Simulation summary

h-BN, Be on the B site, under the most favourable growth conditions for the dopant, Δμ_Be = -1.41 eV and Δμ_B = -1.77 eV relative to the elemental phases | r2SCAN+rVV10 with HSE06 band edges + a polaron self-interaction correction (remark: not checked against measurements) | energy of formation for net charge 0 with the electron chemical potential at the VBM: 3.01 eV